Relaxed structures from a DFT study of an O vacancy near the interface of nitrided SiO2 on 4H-SiC(11-20)

They can include metastable forms and reference structures, such as a clean host or a free molecule. Learned potentials proposed many of the starting structures, and made any amorphous part.

A periodic cell (C136H8N24O119Si214, charge +1, net moment 1 μB), relaxed in HSE06:
501
Lattice="10.6618 10.0772 0 -10.6618 10.0772 0 0.2082 1.0451 27.3764" pbc="T T T"
Si -8.032 10.242 0.615
Si 2.629 10.243 0.615
C -7.941 12.204 0.583
C 2.721 12.204 0.58
Si 0.946 2.878 0.657
Si -0.718 5.385 0.701
Si -4.468 7.812 0.73
Si 6.197 7.812 0.729
C -4.362 9.686 0.721
C 6.301 9.685 0.718
Si 8.011 10.475 0.742
Si 0.948 12.957 0.657
Si -0.708 15.462 0.701
Si 4.591 5.279 0.799
Si 0.932 7.841 0.786
Si -2.652 10.477 0.75
Si -4.398 12.926 0.807
Si 6.262 12.925 0.801
Si 4.589 15.356 0.798
Si 0.939 17.914 0.793
N -4.453 4.599 0.917
N 0.868 4.64 0.867
N -6.036 7.03 0.928
N 4.628 7.03 0.923
N -0.651 7.133 0.92
N -9.658 9.599 0.872
N 1.003 9.602 0.869
N -2.815 12.224 0.934
N 7.847 12.222 0.928
N -4.451 14.677 0.918
N 0.874 14.717 0.872
N -0.647 17.209 0.919
C 0.038 2.123 2.148
C -1.731 4.663 2.139
C -7.045 9.654 2.14
C 3.618 9.654 2.137
C 0.038 12.202 2.147
C -1.728 14.742 2.137
Si 0.074 0.234 2.186
Si -1.754 2.772 2.191
C 3.578 4.637 2.233
Si -3.5 5.279 2.213
Si 1.815 5.269 2.213
C 1.876 7.149 2.227
C -3.456 7.166 2.165
C 7.208 7.167 2.164
Si -7.015 7.747 2.223
Si 3.647 7.747 2.218
Si -1.683 7.795 2.196
C -1.701 9.697 2.172
C 8.962 9.697 2.168
Si -5.289 10.336 2.216
Si 0.073 10.313 2.185
Si 5.374 10.336 2.213
Si -7.083 12.817 2.217
Si 3.58 12.817 2.215
Si -1.752 12.851 2.192
C 3.58 14.713 2.235
Si 1.818 15.346 2.219
Si -3.498 15.357 2.213
C 1.877 17.226 2.237
Si -1.679 17.872 2.195
C -5.32 12.219 2.263
C 5.343 12.218 2.26
Si 0.915 2.748 3.731
Si -0.842 5.279 3.734
Si -4.363 7.795 3.741
Si 6.3 7.795 3.739
C -4.376 9.687 3.739
C 0.938 9.683 3.748
C 6.286 9.687 3.738
Si -7.945 10.292 3.719
Si -2.595 10.323 3.744
Si 2.718 10.292 3.716
Si 8.068 10.322 3.742
C -7.973 12.19 3.738
C 2.691 12.191 3.737
Si 0.917 12.826 3.731
Si -0.84 15.357 3.734
C 0.932 4.641 3.756
C -4.379 4.657 3.771
Si 4.493 5.271 3.769
C -6.142 7.171 3.778
C -0.83 7.18 3.759
C 4.519 7.171 3.772
Si 0.957 7.79 3.758
C -9.724 9.683 3.752
C -2.601 12.225 3.762
C 8.061 12.224 3.761
Si -4.392 12.841 3.774
Si 6.27 12.841 3.773
C -4.378 14.735 3.769
C 0.934 14.718 3.759
Si 4.494 15.348 3.772
C -0.829 17.258 3.76
Si 0.958 17.867 3.765
Si 0.059 0.237 5.289
C 0.047 2.13 5.282
Si -1.725 2.759 5.295
C -1.724 4.648 5.28
C 3.602 4.637 5.294
Si -3.498 5.281 5.296
Si 1.826 5.27 5.287
C -3.485 7.175 5.282
C 1.844 7.167 5.288
C 7.178 7.175 5.279
Si -7.041 7.794 5.297
Si -1.712 7.798 5.29
Si 3.621 7.794 5.29
C -7.048 9.683 5.271
C -1.717 9.686 5.283
C 3.614 9.683 5.266
C 8.945 9.687 5.283
Si -5.27 10.314 5.278
Si 0.058 10.315 5.286
Si 5.393 10.314 5.276
C -5.283 12.208 5.296
C 0.048 12.208 5.281
C 5.379 12.208 5.296
Si -7.064 12.824 5.279
Si -1.724 12.837 5.295
Si 3.599 12.826 5.279
C -1.723 14.726 5.279
C 3.604 14.715 5.297
Si 1.828 15.348 5.29
Si -3.497 15.359 5.294
C 1.844 17.245 5.295
Si -1.711 17.875 5.29
Si 0.939 2.754 6.817
C -4.388 4.648 6.831
C 0.941 4.643 6.823
Si -0.831 5.278 6.817
Si 4.497 5.274 6.822
C -6.155 7.171 6.833
C -0.824 7.172 6.822
C 4.508 7.171 6.823
Si -4.381 7.798 6.814
Si 0.951 7.795 6.816
Si 6.282 7.798 6.81
C -9.714 9.684 6.831
C -4.385 9.685 6.816
C 0.948 9.684 6.825
C 6.278 9.686 6.815
Si -7.94 10.315 6.815
Si -2.609 10.319 6.817
Si 2.722 10.316 6.81
Si 8.054 10.319 6.819
C -7.948 12.207 6.823
C -2.616 12.213 6.83
C 2.716 12.209 6.823
C 8.046 12.212 6.832
Si -4.392 12.836 6.824
Si 0.94 12.833 6.816
Si 6.27 12.837 6.826
C -4.388 14.725 6.828
C 0.942 14.721 6.826
Si -0.829 15.357 6.816
Si 4.498 15.353 6.827
C -0.822 17.25 6.823
Si 0.953 17.872 6.823
C -3.488 7.173 8.346
C 1.843 7.171 8.344
C 7.177 7.174 8.341
Si -1.714 7.796 8.349
Si 3.617 7.798 8.349
Si -5.275 10.319 8.346
Si 5.388 10.32 8.345
C 0.051 2.131 8.357
Si -1.725 2.757 8.365
C -1.723 4.645 8.357
C 3.606 4.645 8.355
Si -3.496 5.281 8.358
Si 1.831 5.276 8.35
Si -7.044 7.798 8.363
C -7.051 9.687 8.359
C -1.717 9.686 8.354
C 3.612 9.688 8.351
C 8.946 9.686 8.358
Si 0.058 10.317 8.361
C -5.282 12.213 8.354
C 0.052 12.21 8.354
C 5.38 12.213 8.357
Si -7.058 12.834 8.36
Si -1.724 12.835 8.362
Si 3.606 12.836 8.361
C -1.721 14.724 8.355
C 3.608 14.725 8.362
Si -3.494 15.358 8.353
Si 1.833 15.355 8.355
C 1.844 17.249 8.354
Si -1.711 17.874 8.35
Si 0.059 20.393 8.369
Si 0.933 2.751 9.893
C 0.939 4.641 9.886
C -4.387 4.651 9.896
Si -0.837 5.274 9.891
Si 4.502 5.279 9.879
C -6.147 7.178 9.902
C -0.819 7.169 9.878
C 4.518 7.176 9.88
Si -4.373 7.8 9.877
Si 0.956 7.794 9.871
Si 6.292 7.801 9.869
C -9.712 9.684 9.921
C -4.382 9.688 9.876
C 0.949 9.684 9.909
C 6.282 9.689 9.878
Si -7.936 10.315 9.903
Si -2.607 10.319 9.887
Si 2.724 10.318 9.89
Si 8.059 10.32 9.892
C -7.95 12.21 9.907
C -2.618 12.213 9.902
C 2.714 12.213 9.908
C 8.043 12.212 9.907
Si -4.394 12.839 9.881
Si 0.935 12.833 9.89
Si 6.268 12.84 9.886
C -4.386 14.728 9.889
C 0.943 14.721 9.89
Si -0.833 15.353 9.888
Si 4.502 15.359 9.891
C -0.815 17.248 9.881
Si 0.962 17.872 9.884
C 0.043 2.128 11.431
C -1.736 4.64 11.44
C 3.621 4.654 11.415
Si -3.509 5.284 11.43
Si 1.836 5.266 11.406
C -3.48 7.181 11.406
C 1.855 7.174 11.389
C 7.189 7.184 11.397
Si -7.024 7.8 11.444
Si -1.696 7.799 11.406
Si 3.634 7.799 11.405
C -1.72 9.692 11.425
C 3.615 9.696 11.433
C 8.944 9.693 11.435
Si -5.26 10.323 11.405
Si 0.054 10.311 11.45
Si 5.401 10.326 11.402
C -5.278 12.225 11.412
C 0.045 12.208 11.424
C 5.383 12.225 11.421
Si -7.067 12.84 11.442
Si -1.738 12.825 11.445
Si 3.596 12.845 11.447
C -1.733 14.72 11.433
C 3.624 14.735 11.429
Si 1.84 15.348 11.416
Si -3.504 15.364 11.418
C 1.858 17.254 11.408
Si -1.687 17.878 11.409
Si -1.74 2.747 11.453
C -7.046 9.697 11.45
Si 0.061 20.386 11.469
Si -0.814 5.285 12.944
C -0.768 7.17 12.932
Si 0.992 7.79 12.931
Si 6.331 7.796 12.944
C -4.36 9.694 12.944
Si -0.808 15.365 12.936
C -0.762 17.252 12.94
Si 0.893 2.72 12.991
C 0.933 4.623 12.953
Si 4.487 5.286 12.961
C -6.098 7.173 13.013
C 4.566 7.169 12.956
Si -4.333 7.798 12.961
C 0.948 9.678 13.045
C 6.299 9.694 12.955
Si -7.948 10.34 12.995
Si -2.585 10.301 12.989
Si 2.696 10.339 12.962
Si 8.078 10.304 12.997
C -7.991 12.225 13.029
C -2.638 12.206 13.022
C 2.669 12.221 13.03
C 8.021 12.207 13.034
Si -4.406 12.846 12.959
Si 0.893 12.804 12.985
Si 6.251 12.845 12.973
C -4.39 14.738 12.998
C 0.937 14.706 12.959
C 6.27 14.735 13.014
Si 4.485 15.368 12.987
Si 1.009 17.87 12.961
C 0.956 19.758 13.075
N 2.015 7.103 14.194
N -5.426 12.221 14.241
N -3.332 17.217 14.247
N 2.03 17.187 14.227
N -0.087 2.011 14.305
N 3.502 4.633 14.285
N -3.323 7.141 14.257
N -1.64 9.582 14.324
N 9.005 9.585 14.341
Si 5.317 10.444 14.345
N -0.085 12.089 14.293
N 5.222 12.203 14.258
N 3.493 14.701 14.301
Si 1.888 5.366 14.369
Si -1.712 7.82 14.407
Si 3.579 7.815 14.369
C 3.627 9.671 14.436
Si -5.299 10.458 14.365
Si -7.004 12.957 14.444
Si -3.401 15.461 14.426
Si 1.886 15.455 14.389
Si -1.72 17.898 14.406
Si -1.662 2.774 14.52
C -1.651 4.677 14.546
Si -3.409 5.387 14.453
Si -7.058 7.831 14.476
C -7.001 9.697 14.471
Si -0.062 10.343 14.517
Si -1.664 12.849 14.508
Si 3.64 12.953 14.463
C -1.652 14.752 14.523
Si -0.065 20.417 14.551
H 3.098 10.018 15.332
H -7.512 10.053 15.375
O -4.301 10.113 15.582
O 0.943 5.171 15.7
O -0.994 7.127 15.716
O 6.18 10.014 15.65
O 0.919 15.246 15.706
O -1.021 17.201 15.722
O -4.192 4.946 15.8
O 4.221 7.254 15.773
H -2.233 12.359 15.782
H 8.422 12.352 15.789
O -4.159 15.02 15.793
Si -0.653 5.524 15.904
O -6.461 7.369 15.918
Si -0.678 15.595 15.892
O 0.468 9.949 16.044
O -7.476 12.631 15.987
O 3.145 12.621 16.006
O 0.422 20.023 16.084
O 4.205 4.712 17.14
O 4.146 14.788 17.109
Si -4.186 10.016 17.16
Si 6.209 10.013 17.215
Si -4.856 15.094 17.212
Si 5.731 15.139 17.208
Si 4.556 7.39 17.297
O -1.033 5.129 17.427
Si -5.995 7.624 17.441
Si -7.279 13.407 17.403
Si 3.294 13.457 17.405
O -1.12 15.18 17.395
O 4.794 9.105 17.631
O -2.777 9.381 17.578
O 5.839 6.564 17.743
O -5.423 9.116 17.666
O 7.452 9.207 17.747
Si 0.574 10.099 17.654
Si 0.468 20.084 17.715
O -4.821 6.561 17.775
O -4.176 11.496 17.759
O 6.213 11.453 17.84
O 1.964 3.583 18.091
O 2.119 9.744 18.125
O 0.365 11.625 18.081
O 1.869 13.728 18.082
O 0.419 1.473 18.16
O -4.187 14.075 18.242
O 6.381 14.059 18.218
O 3.323 7.413 18.348
O -8.832 9.375 18.308
O -6.371 12.592 18.473
O 4.138 12.649 18.548
O 3.444 17.463 18.464
O -0.761 19.323 18.468
O -0.445 9.223 18.567
Si 3.383 8.996 18.699
Si -4.768 12.634 18.7
Si 5.741 12.691 18.756
Si 0.997 2.688 19.034
Si -0.704 5.089 19.007
Si -2.022 9.319 19.001
Si 0.91 12.816 19.015
Si -0.808 15.161 18.977
Si 8.404 9.318 19.056
O 0.426 16.155 19.325
O -0.262 3.6 19.449
O 0.501 6.124 19.389
Si -7.947 8.513 19.358
O -0.379 13.674 19.445
O -2.632 8.041 19.765
O -1.983 5.515 19.912
O 7.868 8.094 19.945
O 8.163 10.669 19.917
O -2.064 15.647 19.881
O -2.327 10.601 19.954
O 4.021 9.346 20.08
O -6.779 9.376 20.058
O -4.299 12.412 20.206
O -8.808 12.26 20.299
O 1.754 12.273 20.279
O 6.226 12.458 20.256
O 1.814 17.95 20.541
Si -2.192 6.876 20.782
Si 0.669 16.85 20.772
Si -2.217 16.964 20.83
Si 0.698 6.783 20.874
Si -3.421 11.275 20.954
Si 7.162 11.359 20.993
O -0.748 7.376 21.346
O -0.741 17.484 21.265
O -4.507 10.142 21.387
Si -6.099 9.809 21.456
Si 4.562 9.821 21.544
O 6.125 10.226 21.534
O 3.671 11.115 21.816
Si -8.282 11.93 21.777
Si 2.289 11.937 21.756
O -6.873 11.16 21.855
O 1.018 15.753 21.91
O 1.037 5.627 21.967
O -3.228 6.642 21.988
O -2.614 12.028 22.138
O 8.039 12.099 22.12
O -3.176 16.681 22.081
O -6.345 8.617 22.516
O 4.3 8.589 22.537
O -9.449 11.045 22.481
O 1.132 11.065 22.48
O 2.633 13.248 22.637
O -1.006 4.13 22.725
O -8.008 13.257 22.662
O -0.99 14.173 22.661
O 6.975 14.33 22.944
O -3.667 14.286 22.968
Si -2.372 3.311 23.082
Si -2.347 13.341 23.059
Si 0.176 5.132 23.25
Si 0.165 15.213 23.183
Si -3.833 5.836 23.275
Si -3.828 15.86 23.328
O -5.365 6.344 23.54
O 5.296 6.308 23.555
Si -5.73 7.917 23.832
Si 4.929 7.878 23.856
O -0.446 6.373 24.042
O -0.508 16.42 23.985
O 6.375 8.531 24.074
O -4.275 8.554 24.064
Si -9.645 10.843 24.075
Si 1.004 10.849 24.082
Si 2.327 3.378 24.233
Si 2.313 13.472 24.212
O 1.191 4.504 24.321
O 1.196 14.617 24.261
O 10.118 10.775 24.413
O 1.902 9.597 24.519
O -0.538 10.723 24.463
O -2.961 6.015 24.636
O -8.807 9.567 24.552
O -2.087 12.858 24.585
O 8.509 12.867 24.6
O -2.99 16.054 24.706
O -8.987 12.109 24.835
O 1.644 12.137 24.821
O -3.113 10.53 25.043
O 7.554 10.51 25.014
O -1.787 18.326 25.05
Si -1.568 6.678 25.141
O -6.674 8.25 25.113
O 3.98 8.225 25.127
O -1.786 8.274 25.067
O -7.049 13.816 25.117
O 3.596 13.821 25.107
Si -1.575 16.728 25.137
Si -3.243 8.942 25.216
Si 7.424 8.927 25.211
Si -1.778 11.41 25.22
Si 8.871 11.416 25.202
Si -7.833 9.175 25.78
Si 2.83 9.179 25.776
O -1.157 6.135 26.607
O -3.771 8.402 26.634
O 6.904 8.402 26.636
O -7.286 10.489 26.624
O 3.377 10.489 26.622
Si -6.614 14.066 26.648
Si 4.043 14.068 26.64
O -1.121 16.206 26.597
H 0.414 3.608 26.8
O 1.868 8.377 26.796
O -1.5 11.401 26.802
O 9.153 11.39 26.784
O 5.592 13.548 26.849
H 0.417 13.695 26.797
O 1.893 18.439 26.818
O 4.118 5.615 26.867
O -5.065 13.546 26.856
O 4.114 15.693 26.865
H -4.69 11.079 27.206
H 5.969 11.077 27.205

A periodic cell (C136H8N24O119Si214), relaxed in HSE06:
501
Lattice="10.6618 10.0772 0 -10.6618 10.0772 0 0.2082 1.0451 27.3764" pbc="T T T"
Si -8.019 10.247 0.613
Si 2.636 10.25 0.624
C -7.932 12.209 0.578
C 2.726 12.21 0.585
Si 0.958 2.885 0.654
Si -0.695 5.389 0.685
Si -4.452 7.815 0.727
Si 6.205 7.82 0.731
C -4.352 9.69 0.716
C 6.305 9.694 0.718
Si -2.642 10.483 0.743
Si 8.016 10.489 0.734
Si 0.953 12.96 0.659
Si -0.704 15.466 0.698
Si 4.595 5.285 0.8
Si 0.941 7.846 0.795
Si -4.396 12.931 0.801
Si 6.264 12.933 0.804
Si 4.595 15.363 0.8
Si 0.947 17.922 0.777
N -4.448 4.605 0.918
N 0.886 4.644 0.873
N -6.024 7.037 0.923
N 4.636 7.037 0.929
N -0.643 7.136 0.918
N -9.648 9.606 0.864
N 1.011 9.607 0.876
N -2.812 12.229 0.93
N 7.848 12.233 0.93
N -4.447 14.682 0.917
N 0.879 14.72 0.871
N -0.639 17.214 0.914
C 0.043 2.129 2.142
C -1.722 4.67 2.125
C -7.037 9.659 2.139
C 3.623 9.659 2.145
C 0.041 12.206 2.148
C -1.725 14.746 2.136
Si 0.081 0.239 2.179
Si -1.748 2.779 2.187
C 3.586 4.642 2.237
Si -3.492 5.284 2.212
Si 1.824 5.274 2.221
C -3.449 7.171 2.168
C 1.883 7.154 2.237
C 7.213 7.172 2.167
Si -7.007 7.752 2.219
Si -1.675 7.798 2.196
Si 3.654 7.753 2.225
C -1.695 9.7 2.17
C 8.967 9.703 2.159
Si -5.281 10.34 2.212
Si 0.078 10.317 2.189
Si 5.379 10.342 2.215
Si -7.077 12.821 2.214
Si 3.583 12.822 2.218
Si -1.75 12.855 2.191
C 3.585 14.719 2.236
Si -3.494 15.362 2.213
Si 1.822 15.351 2.217
C 1.883 17.231 2.226
Si -1.673 17.877 2.19
C -5.314 12.222 2.259
C 5.346 12.224 2.262
Si 0.919 2.752 3.73
Si -0.837 5.284 3.73
Si -4.359 7.798 3.742
Si 6.304 7.799 3.743
C -9.721 9.687 3.746
C -4.372 9.69 3.738
C 6.29 9.691 3.738
Si -7.94 10.295 3.717
Si -2.591 10.326 3.743
Si 2.721 10.296 3.723
Si 8.072 10.327 3.738
C -7.968 12.194 3.735
C 2.692 12.195 3.738
Si 0.918 12.83 3.733
Si -0.838 15.361 3.734
C 0.936 4.644 3.759
C -4.374 4.661 3.769
Si 4.498 5.274 3.774
C -6.139 7.175 3.776
C -0.826 7.184 3.76
C 4.524 7.175 3.78
Si 0.962 7.794 3.766
C 0.941 9.687 3.753
C -2.598 12.228 3.761
C 8.065 12.229 3.758
Si -4.389 12.844 3.772
Si 6.273 12.845 3.773
C -4.375 14.738 3.77
C 0.936 14.723 3.758
Si 4.498 15.352 3.772
C -0.826 17.262 3.757
Si 0.962 17.871 3.758
Si 0.061 0.239 5.286
C 0.05 2.133 5.279
Si -1.722 2.761 5.294
C 3.605 4.64 5.297
C -1.722 4.651 5.276
Si -3.495 5.283 5.297
Si 1.828 5.273 5.292
C -3.483 7.177 5.282
C 1.846 7.17 5.296
C 7.179 7.177 5.283
Si -7.04 7.796 5.295
Si -1.71 7.8 5.292
Si 3.623 7.796 5.3
C -7.047 9.686 5.269
C -1.716 9.689 5.284
C 3.616 9.686 5.272
C 8.947 9.689 5.28
Si -5.268 10.316 5.277
Si 0.06 10.317 5.291
Si 5.395 10.316 5.279
C -5.282 12.211 5.294
C 0.049 12.21 5.282
C 5.381 12.211 5.295
Si -7.063 12.827 5.28
Si -1.723 12.839 5.296
Si 3.6 12.827 5.282
C -1.722 14.729 5.279
C 3.605 14.717 5.296
Si -3.496 15.361 5.298
Si 1.828 15.351 5.291
C 1.845 17.248 5.291
Si -1.709 17.878 5.29
Si 0.939 2.756 6.818
C -4.388 4.649 6.829
C 0.941 4.644 6.826
Si -0.831 5.28 6.818
Si 4.497 5.276 6.83
C -6.156 7.172 6.83
C -0.823 7.173 6.824
C 4.507 7.172 6.835
Si -4.381 7.799 6.815
Si 0.952 7.796 6.825
Si 6.281 7.799 6.817
C -9.715 9.685 6.827
C -4.385 9.687 6.814
C 0.947 9.685 6.831
C 6.278 9.687 6.816
Si -7.941 10.316 6.815
Si -2.608 10.32 6.82
Si 2.722 10.316 6.818
Si 8.054 10.32 6.819
C -7.947 12.209 6.822
C -2.616 12.214 6.83
C 2.714 12.209 6.823
C 8.046 12.214 6.829
Si -4.393 12.838 6.825
Si 0.939 12.833 6.82
Si 6.269 12.838 6.826
C -4.388 14.727 6.83
C 0.941 14.722 6.825
Si -0.831 15.357 6.819
Si 4.497 15.353 6.828
C -0.824 17.251 6.823
Si 0.951 17.873 6.821
C -3.489 7.173 8.345
C 7.172 7.174 8.347
Si -5.277 10.32 8.347
Si 5.386 10.319 8.35
C 0.049 2.131 8.355
Si -1.727 2.757 8.365
C -1.724 4.645 8.354
C 3.605 4.647 8.362
Si -3.498 5.281 8.359
Si 1.829 5.277 8.359
C 1.841 7.171 8.354
Si -7.047 7.798 8.362
Si -1.715 7.796 8.354
Si 3.615 7.797 8.368
C -7.054 9.688 8.356
C -1.719 9.686 8.357
C 3.609 9.687 8.359
C 8.943 9.686 8.356
Si 0.057 10.316 8.37
C -5.285 12.213 8.353
C 0.049 12.209 8.357
C 5.377 12.213 8.354
Si -7.06 12.835 8.363
Si -1.727 12.834 8.366
Si 3.602 12.835 8.364
C -1.725 14.723 8.356
C 3.604 14.723 8.36
Si -3.498 15.358 8.36
Si 1.829 15.354 8.357
C 1.84 17.249 8.35
Si -1.715 17.874 8.353
Si 0.056 20.393 8.368
Si 0.929 2.751 9.896
C -4.392 4.649 9.893
C 0.936 4.64 9.891
Si -0.84 5.273 9.893
Si 4.497 5.28 9.893
C -6.151 7.176 9.896
C -0.821 7.168 9.882
C 4.51 7.176 9.905
Si -4.376 7.799 9.877
Si 0.956 7.793 9.886
Si 6.285 7.8 9.881
C -9.717 9.683 9.917
C -4.385 9.687 9.874
C 0.946 9.682 9.918
C 6.277 9.687 9.879
Si -7.941 10.315 9.901
Si -2.609 10.317 9.893
Si 2.721 10.313 9.903
Si 8.053 10.317 9.894
C -7.954 12.21 9.906
C -2.623 12.211 9.904
C 2.708 12.209 9.907
C 8.039 12.211 9.903
Si -4.399 12.839 9.884
Si 0.929 12.828 9.897
Si 6.263 12.838 9.886
C -4.391 14.727 9.893
C 0.935 14.718 9.89
Si -0.84 15.35 9.894
Si 4.497 15.357 9.89
C -0.823 17.246 9.883
Si 0.954 17.87 9.883
C 0.036 2.125 11.428
C -1.743 4.637 11.434
C 3.616 4.655 11.427
Si -3.515 5.283 11.429
Si 1.83 5.265 11.419
C -3.484 7.179 11.403
C 1.85 7.171 11.405
C 7.175 7.181 11.408
Si -7.032 7.796 11.437
Si -1.699 7.797 11.413
Si 3.63 7.796 11.45
C -7.052 9.693 11.444
C -1.725 9.689 11.431
C 3.61 9.693 11.447
C 8.937 9.689 11.433
Si -5.266 10.322 11.404
Si 5.396 10.322 11.411
C -5.284 12.223 11.411
C 0.037 12.203 11.43
C 5.377 12.222 11.415
Si -7.073 12.84 11.447
Si 3.588 12.839 11.448
C -1.742 14.716 11.436
C 3.615 14.731 11.423
Si 1.83 15.342 11.418
Si -3.515 15.362 11.43
C 1.85 17.249 11.401
Si -1.7 17.874 11.415
Si -1.747 2.743 11.452
Si 0.051 10.306 11.467
Si -1.746 12.821 11.453
Si 0.052 20.383 11.468
Si -0.823 5.281 12.942
C -0.775 7.167 12.939
C -4.37 9.69 12.941
Si -0.822 15.359 12.944
C -0.773 17.246 12.94
Si 0.883 2.717 12.993
C 0.924 4.62 12.959
Si 4.475 5.288 12.988
C -6.109 7.168 12.997
C 4.55 7.171 13.024
Si -4.344 7.794 12.957
Si 0.993 7.785 12.955
Si 6.317 7.795 12.967
C 6.291 9.691 12.953
Si -7.961 10.334 12.988
Si -2.593 10.296 12.998
Si 2.696 10.335 12.986
Si 8.068 10.297 12.999
C -8.003 12.218 13.023
C -2.647 12.202 13.027
C 2.66 12.219 13.024
C 8.014 12.201 13.026
Si -4.416 12.846 12.964
Si 0.884 12.793 12.996
Si 6.244 12.841 12.97
C -4.401 14.736 13.005
C 0.924 14.697 12.96
C 6.26 14.733 13.006
Si 4.476 15.363 12.981
Si 0.993 17.863 12.953
C 0.944 9.674 13.063
C 0.946 19.752 13.067
N 2.007 7.1 14.217
N -5.448 12.217 14.232
N 5.218 12.208 14.245
N 2.012 17.178 14.21
N -0.095 2.001 14.303
N 3.481 4.621 14.293
N -3.338 7.135 14.251
N -1.654 9.575 14.332
N 9.006 9.577 14.335
N -0.093 12.074 14.307
N 3.484 14.698 14.29
N -3.333 17.213 14.253
Si -3.425 5.381 14.45
Si 1.873 5.369 14.389
Si -1.729 7.813 14.412
Si 5.328 10.445 14.367
Si -5.323 10.456 14.352
Si -7.027 12.948 14.449
Si 1.877 15.446 14.387
Si -3.422 15.459 14.449
Si -1.726 17.892 14.414
Si -1.674 2.765 14.517
C -1.67 4.667 14.526
Si -7.079 7.817 14.453
Si 3.571 7.825 14.485
C -7.018 9.682 14.461
C 3.628 9.688 14.46
Si -1.672 12.841 14.518
Si 3.638 12.947 14.452
C -1.667 14.744 14.53
Si -0.067 10.323 14.553
Si -0.069 20.407 14.554
H -7.526 10.036 15.366
H 3.123 10.052 15.363
O -4.34 10.13 15.58
O 6.251 10.051 15.619
O 0.908 5.156 15.703
O -1.025 7.109 15.722
O 0.913 15.237 15.704
O -1.018 17.19 15.722
O -4.2 4.95 15.8
H -2.249 12.349 15.787
H 8.41 12.347 15.784
O -4.209 15.035 15.794
Si -0.69 5.502 15.892
O -6.504 7.302 15.879
Si -0.684 15.583 15.895
O 4.102 7.365 15.95
O -7.518 12.591 15.977
O 3.138 12.602 15.979
O 0.438 9.888 16.071
O 0.429 19.992 16.079
O 4.137 4.676 17.089
O 4.145 14.756 17.101
Si -4.345 10.015 17.16
Si 6.304 9.979 17.202
Si -4.95 15.138 17.206
Si 5.723 15.132 17.213
O -1.134 5.064 17.384
Si -6.075 7.585 17.405
Si -7.344 13.397 17.389
Si 3.32 13.402 17.393
O -1.125 15.153 17.39
Si 4.553 7.582 17.486
O -5.619 9.124 17.58
O -3.002 9.3 17.621
O 7.682 9.291 17.615
O 5.046 9.108 17.726
Si 0.507 9.918 17.709
Si 0.499 20.05 17.715
O -4.865 6.57 17.758
O 5.787 6.569 17.76
O -4.307 11.482 17.783
O 6.364 11.47 17.77
O 1.88 3.561 18.048
O 0.369 1.438 18.143
O 0.497 11.465 18.132
O 1.89 13.657 18.067
O -4.279 14.08 18.218
O 6.387 14.071 18.228
O 1.829 9.217 18.32
O -8.755 9.421 18.289
O 3.37 17.393 18.429
O 3.374 7.209 18.527
O -0.681 9.18 18.523
O -6.469 12.601 18.503
O 4.196 12.588 18.494
O -0.64 19.228 18.534
Si 5.803 12.642 18.698
Si -4.864 12.659 18.706
Si 0.929 2.668 19.004
Si -0.759 5.051 18.954
Si -2.207 9.314 19.014
Si 8.479 9.26 19.009
Si 0.948 12.73 19
Si -0.803 15.073 18.968
O 0.499 6.044 19.216
Si -7.949 8.479 19.335
O 0.43 16.064 19.333
O -0.346 3.562 19.42
Si 2.519 8.245 19.442
O -0.379 13.568 19.372
O -2.773 18.07 19.809
O -1.968 5.569 19.902
O -2.784 8.073 19.862
O -2.438 10.642 19.918
O 8.218 10.564 19.942
O -2.055 15.54 19.893
O -6.732 9.254 20.055
O 3.647 9.098 20.238
O -4.389 12.446 20.218
O 6.275 12.409 20.207
O -8.873 12.267 20.28
O 1.779 12.296 20.308
O 1.768 17.946 20.499
Si 0.81 6.873 20.589
Si 0.653 16.818 20.75
Si -2.113 6.937 20.773
Si -2.236 16.903 20.768
Si 7.145 11.26 20.941
Si -3.49 11.318 20.951
O -0.617 7.523 21.088
O -0.769 17.426 21.238
O 6.054 10.102 21.344
O -4.541 10.17 21.425
Si 4.47 9.724 21.478
Si -6.114 9.764 21.452
Si -8.315 11.919 21.738
O 1.071 5.794 21.809
O -6.945 11.092 21.79
O 3.735 11.12 21.772
Si 2.349 11.925 21.753
O 1.039 15.759 21.916
O -3.206 16.67 22.029
O -3.015 6.674 22.082
O 8.004 12.028 22.093
O -2.638 12.057 22.116
O -6.335 8.591 22.537
O 1.198 11.042 22.49
O -9.49 11.077 22.479
O -0.92 4.104 22.587
O 4.285 8.613 22.632
O -7.956 13.232 22.617
O 2.682 13.231 22.651
O -0.999 14.199 22.659
O 7.074 14.336 22.888
Si -2.296 3.277 22.977
O -3.674 14.292 22.982
Si 0.222 5.194 23.069
Si -2.35 13.353 23.051
Si 0.177 15.217 23.179
Si -3.737 5.827 23.276
Si -3.819 15.874 23.312
O -5.281 6.334 23.506
O 5.314 6.32 23.587
Si -5.691 7.893 23.835
O -0.475 6.367 23.915
Si 4.955 7.891 23.899
O -0.461 16.435 23.999
O 1.265 4.607 24.147
O 6.412 8.535 24.084
O -4.251 8.552 24.081
Si 1.05 10.836 24.088
Si -9.624 10.877 24.076
Si 2.342 3.424 24.169
Si 2.332 13.461 24.211
O 1.193 14.585 24.251
O -8.716 9.637 24.528
O 1.935 9.579 24.541
O -0.496 10.724 24.466
O 10.16 10.718 24.466
O 8.619 12.859 24.506
O -2.069 12.848 24.568
O -2.934 5.978 24.684
O -2.953 16.072 24.674
O 1.686 12.122 24.835
O -9.028 12.194 24.804
O -3.069 10.513 25.042
O 7.583 10.528 25.015
Si -1.519 6.654 25.098
O -6.646 8.224 25.12
O -1.75 8.251 25.052
O -7.058 13.841 25.102
O 3.603 13.839 25.113
Si -1.548 16.74 25.131
O -1.757 18.338 25.068
O 4.032 8.224 25.196
Si -3.202 8.926 25.218
Si 7.455 8.943 25.218
Si -1.745 11.409 25.212
Si 8.909 11.426 25.184
Si -7.792 9.184 25.77
Si 2.862 9.175 25.801
O -1.059 6.133 26.561
O -3.725 8.399 26.645
O 6.927 8.418 26.643
O -7.255 10.494 26.63
O 3.394 10.495 26.641
Si -6.614 14.076 26.634
Si 4.047 14.076 26.644
O -1.116 16.206 26.596
H 0.43 3.63 26.79
O 1.889 8.377 26.816
O -1.482 11.416 26.799
O 9.157 11.439 26.775
O -5.064 13.556 26.848
H 0.424 13.696 26.797
O 1.896 18.464 26.791
O 4.12 5.622 26.869
O 5.596 13.554 26.853
O 4.118 15.7 26.87
H -4.682 11.08 27.202
H 5.971 11.082 27.205
